Ca2Pd3Sb4 (I4/mmm), r2SCAN structure
functional: r2SCAN + Boltzmann transport with a constant mean free path
remark: not checked against measurements
[ρ(B) − ρ(0)]/ρ(0) (orbital, B ⊥ J, mean of three axes, Bλ = 100 T nm): 4.6 %
[ρ(B) − ρ(0)]/ρ(0) (orbital, B ⊥ J, mean of three axes, Bλ = 1000 T nm): 87 %
relative resistivity change from orbital motion in a longitudinal magnetic field, averaged over three axes at Bℓ = 100 T nm: 1.5 %
relative resistivity change from orbital motion in a longitudinal magnetic field, averaged over three axes at Bℓ = 1000 T nm: 16 %